Simulation summary

Task: estimate the LAK on r²SCAN geometries result for an O atom (bonded to 1 In, 1 Ga and 1 Zn at 1.80 to 2.22 Å) in non-crystalline InGaZnO4 formed by cooling at 270 kelvin per picosecond (quenched, defect-free, sample ID 8) (remark: such values missed their lab check; a learned potential made the glass).
Answer: ¹⁷O QCC (C_Q) 4.98 MHz